Simulation summary

Q: What does rev-vdW-DF2 give for gaseous Ir(C5H7O3)3 (C5H7O3 has SMILES COC(=O)C=C(C)[O-]) (from the crystal with space group P-1, 2 formula units per primitive cell, hypothetical packing copied from the Al analogue)?
A: The permanent electric dipole moment (μ) is 2.48 D and the mean distance between bonded iridium and oxygen atoms is 2.025 Å.

Q: What does scalar-relativistic r2SCAN give for the H–Te pair (neutral atoms, isolated) (most stable electronic state found, plus sign indicates excess positive charge on the Te side)?
A: The dipole moment at a separation of 0.25 Å is -0.13 D, the dipole moment at a separation of 0.3 Å is -0.14 D, the dipole moment at a separation of 0.35 Å is -0.16 D, the dipole moment at a separation of 0.4 Å is -0.20 D, the dipole moment at a separation of 0.45 Å is -0.28 D and the dipole moment at a separation of 0.5 Å is -0.39 D.